With r²SCAN, we obtain for Cu2GeSe3 (space group P31m) a Cu 3d electron count per atom (filled states) of 9.7, a normalized first moment of the occupied Cu 3d projected density of states about E_F of -2.50 eV, a Ge 4s electron count per atom (filled states) of 1.5, a normalized first moment of the occupied Ge 4s projected density of states about E_F of -9.69 eV, a Ge 4p electron count per atom (filled states) of 2.2 and a Se 4p electron count per atom (filled states) of 4.6.

With r²SCAN, we obtain for yttrium nickel silicide (YNi₉Si₃) (space group No. 12) an Y 4d electron count per atom (filled states) of 2.3, a normalized first moment of the occupied Y 4d projected density of states about E_F of -3.20 eV, a Ni 3d electron count per atom (filled states) of 8.9, a normalized first moment of the occupied Ni 3d projected density of states about E_F of -2.10 eV, a Si 3p electron count per atom (filled states) of 3.1 and a normalized first moment of the occupied Si 3p projected density of states about E_F of -5.04 eV.

With r²SCAN, we obtain for the Sc-In-Ga compound Sc₆InGa₅ (space group No. 71) a Ga 4s electron count per atom (filled states) of 1.2, a normalized first moment of the occupied Ga 4s projected density of states about E_F of -6.79 eV, a Ga 4p electron count per atom (filled states) of 2.4 and a normalized first moment of the occupied Ga 4p projected density of states about E_F of -2.76 eV.

Calculations on barium gallium oxide (Ba₁₂Ga₃O₄) (space group No. 204) with r2SCAN+rVV10 yield a Ba 5p electron count per atom (filled states) of 5.9, a normalized first moment of the occupied Ba 5p projected density of states about E_F of -14.14 eV, a Ga 4s electron count per atom (filled states) of 1.6, a normalized first moment of the occupied Ga 4s projected density of states about E_F of -5.22 eV, a Ga 4p electron count per atom (filled states) of 3.4 and a normalized first moment of the occupied Ga 4p projected density of states about E_F of -0.64 eV.

With r²SCAN, we obtain for the Y-Mg-Pd-Sn compound YMg₂Pd₄Sn (space group No. 166) a Sn 5p electron count per atom (filled states) of 3.2 and a normalized first moment of the occupied Sn 5p projected density of states about E_F of -3.57 eV.

With r2SCAN+U, we obtain for Cs2RbCoF6 (space group Immm) a Cs 5p electron count per atom (filled states) of 6.0, a centre of gravity of the occupied Cs 5p states with respect to the top of the valence band of -5.45 eV, a Rb 4p electron count per atom (filled states) of 6.0, a centre of gravity of the occupied Rb 4p states with respect to the top of the valence band of -7.72 eV, a Co 3d electron count per atom (filled states) of 6.6 and a centre of gravity of the occupied Co 3d states with respect to the top of the valence band of -4.15 eV.

Calculations on YScCo2Al (space group Imm2) with r²SCAN yield an Al 3p electron count per atom (filled states) of 2.5 and a normalized first moment of the occupied Al 3p projected density of states about E_F of -2.61 eV.

With r2SCAN+rVV10, we obtain for C₂₂H₁₄Cl₂O (space group No. 7) a C 2p electron count per atom (filled states) of 2.7, a centre of gravity of the occupied C 2p states with respect to the top of the valence band of -5.19 eV, a H 1s electron count per atom (filled states) of 0.7, a centre of gravity of the occupied H 1s states with respect to the top of the valence band of -6.27 eV, an O 2p electron count per atom (filled states) of 4.3 and a centre of gravity of the occupied O 2p states with respect to the top of the valence band of -4.41 eV.

With r²SCAN, we obtain for Pb7V4O8F18 (space group P21/c) an O 2p electron count per atom (filled states) of 4.6, a centre of gravity of the occupied O 2p states with respect to the top of the valence band of -2.23 eV, a F 2p electron count per atom (filled states) of 5.6 and a centre of gravity of the occupied F 2p states with respect to the top of the valence band of -3.02 eV.

Calculations on the Mo-Ru compound MoRu₂ (space group No. 12) with r²SCAN yield a Mo 4d electron count per atom (filled states) of 5.1, a normalized first moment of the occupied Mo 4d projected density of states about E_F of -2.78 eV, a Ru 4d electron count per atom (filled states) of 7.2 and a normalized first moment of the occupied Ru 4d projected density of states about E_F of -3.00 eV.

Calculations on ScRuRhAl (space group Pmmm) with r²SCAN yield an Al 3p electron count per atom (filled states) of 2.1 and a normalized first moment of the occupied Al 3p projected density of states about E_F of -3.06 eV.

With r2SCAN+U, we obtain for lithium uranium oxide (Li₂UO₃) (space group No. 65) a U 6d electron count per atom (filled states) of 1.5, a centre of gravity of the occupied U 6d states with respect to the top of the valence band of -5.24 eV, a U 5f electron count per atom (filled states) of 2.8, a centre of gravity of the occupied U 5f states with respect to the top of the valence band of -1.28 eV, an O 2p electron count per atom (filled states) of 4.9 and a centre of gravity of the occupied O 2p states with respect to the top of the valence band of -4.39 eV.

Calculations on C₁₄H₂₀N₂S₂ (space group No. 2) with r2SCAN+rVV10 yield a S 3p electron count per atom (filled states) of 4.1 and a centre of gravity of the occupied S 3p states with respect to the top of the valence band of -2.02 eV.

With r2SCAN+U, we obtain for barium cerium niobium oxide (Ba₂CeNbO₆) (space group No. 87) a Ba 5p electron count per atom (filled states) of 5.9, a centre of gravity of the occupied Ba 5p states with respect to the top of the valence band of -13.81 eV, a Ce 5d electron count per atom (filled states) of 1.2, a centre of gravity of the occupied Ce 5d states with respect to the top of the valence band of -5.15 eV, a Ce 4f electron count per atom (filled states) of 1.3 and a centre of gravity of the occupied Ce 4f states with respect to the top of the valence band of -0.48 eV.

With r²SCAN, we obtain for scandium iron silicide (Sc₃FeSi₃) (space group No. 12) a Sc 3d electron count per atom (filled states) of 1.9, a normalized first moment of the occupied Sc 3d projected density of states about E_F of -1.83 eV, a Fe 3d electron count per atom (filled states) of 6.9, a normalized first moment of the occupied Fe 3d projected density of states about E_F of -2.12 eV, a Si 3p electron count per atom (filled states) of 3.2 and a normalized first moment of the occupied Si 3p projected density of states about E_F of -3.11 eV.

With r2SCAN+U, we obtain for Rb2UBr2Cl4 (space group C2/m) a Rb 4p electron count per atom (filled states) of 6.0, a centre of gravity of the occupied Rb 4p states with respect to the top of the valence band of -10.04 eV, a U 6d electron count per atom (filled states) of 2.2, a U 5f electron count per atom (filled states) of 2.8, a centre of gravity of the occupied U 5f states with respect to the top of the valence band of -0.78 eV and a Br 4p electron count per atom (filled states) of 5.4.

Calculations on C₆H₁₈Cl₄N₂Pd (space group No. 2) with r2SCAN+rVV10 yield a C 2p electron count per atom (filled states) of 3.0, a centre of gravity of the occupied C 2p states with respect to the top of the valence band of -5.43 eV, a Cl 3p electron count per atom (filled states) of 5.5 and a centre of gravity of the occupied Cl 3p states with respect to the top of the valence band of -2.65 eV.

With r²SCAN, we obtain for scandium zirconium rhodium telluride (Sc₃Zr₃RhTe₂) (space group No. 189) a Sc 3d electron count per atom (filled states) of 1.9, a normalized first moment of the occupied Sc 3d projected density of states about E_F of -1.52 eV, a Zr 4d electron count per atom (filled states) of 3.2, a normalized first moment of the occupied Zr 4d projected density of states about E_F of -1.74 eV, a Rh 4d electron count per atom (filled states) of 8.2 and a normalized first moment of the occupied Rh 4d projected density of states about E_F of -3.31 eV.

Calculations on SrBi₄Fe₄TiO₁₅ (space group No. 8) with r2SCAN+U yield a Ti 3d electron count per atom (filled states) of 2.0, a centre of gravity of the occupied Ti 3d states with respect to the top of the valence band of -3.11 eV, an O 2p electron count per atom (filled states) of 5.1 and a centre of gravity of the occupied O 2p states with respect to the top of the valence band of -2.46 eV.

Calculations on the Sc-Ni-In compound Sc₂NiIn (space group No. 123) with r²SCAN yield a Sc 3d electron count per atom (filled states) of 1.9, a normalized first moment of the occupied Sc 3d projected density of states about E_F of -2.02 eV, a Ni 3d electron count per atom (filled states) of 8.9, a normalized first moment of the occupied Ni 3d projected density of states about E_F of -2.10 eV, an In 5s electron count per atom (filled states) of 1.2 and a normalized first moment of the occupied In 5s projected density of states about E_F of -5.98 eV.

Calculations on the Zr-Ga-Sn compound Zr₂GaSn (space group No. 11) with r²SCAN yield a Zr 4d electron count per atom (filled states) of 3.1, a normalized first moment of the occupied Zr 4d projected density of states about E_F of -1.74 eV, a Ga 4s electron count per atom (filled states) of 1.1, a normalized first moment of the occupied Ga 4s projected density of states about E_F of -6.70 eV, a Ga 4p electron count per atom (filled states) of 2.4 and a normalized first moment of the occupied Ga 4p projected density of states about E_F of -2.62 eV.

Calculations on YFe2Co9 (space group P4/mbm) with r²SCAN yield an Y 4d electron count per atom (filled states) of 2.4, a normalized first moment of the occupied Y 4d projected density of states about E_F of -2.71 eV, a Fe 3d electron count per atom (filled states) of 6.6, a normalized first moment of the occupied Fe 3d projected density of states about E_F of -3.28 eV, a Co 3d electron count per atom (filled states) of 7.8 and a normalized first moment of the occupied Co 3d projected density of states about E_F of -2.85 eV.

With r²SCAN, we obtain for the Y-Pt-In compound Y₄PtIn₃ (space group No. 123) an In 5p electron count per atom (filled states) of 2.3 and a normalized first moment of the occupied In 5p projected density of states about E_F of -2.21 eV.

Calculations on copper scandium sulfide (CuSc₆S₅) (space group No. 12) with r²SCAN yield a Cu 3d electron count per atom (filled states) of 9.6, a normalized first moment of the occupied Cu 3d projected density of states about E_F of -3.60 eV, a Sc 3d electron count per atom (filled states) of 2.0, a normalized first moment of the occupied Sc 3d projected density of states about E_F of -3.03 eV, a S 3p electron count per atom (filled states) of 4.8 and a normalized first moment of the occupied S 3p projected density of states about E_F of -5.35 eV.